Calculated properties

We ran HSE06 on Be$_2$Al$_6$O$_{11}$ (P$\bar{1}$, triclinic) and found that its computed energy band gap is 7.94 eV. We ran r2SCAN on Ce3EuErN5 (P21/m) and found that its cell volume per atom is 15.9 A^3/atom. We ran r²SCAN+U on farringtonite-type Co$_3$(PO$_4$)$_2$ and found that its modulus of rigidity (G) is 35 GPa and its tensile modulus is 92 GPa. When the (111) face of Fe$_5$Ta$_3$O$_{15}$ (C2/c, monoclinic) is calculated with r2SCAN, the specific surface energy is 0.90 J m-2. We ran r2SCAN on the (0001) surface of Li2Zr2IrPtAlSn (R3m) (remark: may be polar) and found that its specific surface energy is 1.58 J m-2. When SbS$_2$ (P2$_1$, monoclinic) is calculated with HSE06, the computed energy band gap is 1.71 eV. When CsIn$_2$ (Pm$\bar{3}$m, cubic) is calculated with r2SCAN, the net magnetic moment μ is 0.00 μB/atom. We ran r2SCAN on TiCoGe (Pnma, orthorhombic) and found that its largest atomic magnetic moment is 0.91 μB, its saturation magnetization is 0.24 T, its magnitude of the spin polarisation P at the Fermi energy is 7 % and its energy of the lowest non-ferromagnetic order relative to the ferromagnetic state is 6 meV per magnetic atom. When the (311) surface of TaFe2 (Fd-3m) is calculated with r2SCAN, the specific surface energy is 2.89 J m-2. We ran PBEsol on MgFeAs (P4/nmm, tetragonal) and found that its calculated density is 5.73 g/cc, its formation energy with respect to competing phases is 56 meV per atom and its D(E$_F$) is 0.87 per eV per atom. We ran r2SCAN on GaTa$_3$N$_6$ (Pna2$_1$, orthorhombic) and found that its calculated density is 9.87 g/cc, its formation energy with respect to competing phases is 106 meV per atom and its energy of cohesion is 6.59 eV/atom. When Si$_2$Bi$_2$Se (P3, trigonal) is calculated with r²SCAN+rVV10, the net magnetic moment μ is 0.00 μB/atom. We ran r2SCAN on CaBi2SiO6 (P21/c) and found that its cell volume per atom is 14.4 A^3/atom. We ran r²SCAN+rVV10 on Sb2Se2S (R-3m) and found that its cell volume per atom is 26.2 A^3/atom. We ran r²SCAN+DMFT at 600 K with a fixed double counting, paramagnetic on Ru7B3 (P63mc) and found that its computed paramagnetic-phase band gap from dynamical mean-field theory is 0.0 eV, its effective mass enhancement from dynamical mean-field theory is 1.17, its electronic specific heat coefficient γ per formula unit from dynamical mean-field theory is 25.0 mJ/(mol K²), its largest unscreened (instantaneous) local moment along one axis within DMFT is 1.55 μB and its largest screened local moment along one axis from paramagnetic DMFT is 0.13 μB. Experimentally, it has a band gap of 0 eV (a metal, no gap). When Mn$_6$GaGe (P4/mmm, tetragonal) is calculated with revTPSS, the net magnetic moment μ is 0.34 μB/atom.